First-principles data

compound & space group & functional & total magnetic moment per atom [Bohr magnetons per atom] \\
\hline
KAgTe & P4/nmm, no. 129 & r2SCAN+rVV10 & 0.00 \\
NiSnF4 & Fdd2, no. 43 & r2SCAN+U & 0.00 \\
CsAgCl2 & P2/m, no. 10 & r²SCAN & 0.00 \\
GaThI & P-3m1, no. 164 & r2SCAN+rVV10 & 0.00 \\
Cr(NH2)2 & C2/c, no. 15 & r2SCAN+rVV10 & 0.00 \\
Ti2Os4GeAs & P4/mmm, no. 123 & r²SCAN & 0.00 \\
NbCoB & P-62m, no. 189 & r²SCAN & 0.00 \\
Tl3Al2F9 & R3m & r²SCAN & 0.00 \\
Gd4MnFeCl2 & P3m1, no. 156 & PBE & 0.19 \\
caustic soda (NaOH) & Ama2, no. 40 & r2SCAN+D3 & 0.00 \\
CoOsAs4 & C2/m, no. 12 & r²SCAN & 0.00 \\
Eu6Pb2NF & Fm-3m & r²SCAN & 4.20 \\
Rh4CuAl3 & Pmmm, no. 47 & r²SCAN & 0.00 \\
Nb2NiOs5 & Amm2 & r²SCAN & 0.00 \\
Th2MoO4(PO4)2 & C2/c & r2SCAN+U & 0.00 \\
CsTlHfO3 & P4/nmm, no. 129 & HSE06 & 0.00 \\
Be2As2O7 & P-3, no. 147 & r2SCAN+rVV10 & 0.00 \\
Y2NbReN6 & P2_1, no. 4 & r²SCAN & 0.00 \\
TlTaO4 & I41md & r2SCAN+rVV10 & 0.00 \\
Ce3Co2Pd2P4 & Immm, no. 71 & r²SCAN & 0.12 \\
(H2SO4)2(N3S4)(HSO4) & P1, no. 1 & PBE+D3 & 0.00 \\
PdGeSe & Pca2_1, no. 29 & r²SCAN & 0.00 \\
Pd7Se2 & P21/c & r²SCAN & 0.00 \\
YbMnSi & Pnma, no. 62 & r²SCAN & 0.00 \\